amorphous-phase InGaZnO4, Zn atom (bonded to 4 O; 3.75 Å from the defect) at an O vacancy holding one H (charge +1; as H on metal; the missing O was bonded to 1 In, 1 Ga and 1 Zn; nearest metals Ga at 1.7 Å, Zn at 2.1 Å, In at 2.3 Å, Zn at 2.8 Å and Zn at 3.0 Å); DFT (r2SCAN) (remark: not checked against measurements; a learned potential made the glass; without the cell's charged background, about 0.2 eV higher per unit of positive charge; with the core hole its sign may differ); Zn 1s BE shift (initial state only) vs. mean Zn BE of the defect-free film 0.30 eV; Zn 1s BE shift (initial state only, same atom, defective minus pristine) 0.08 eV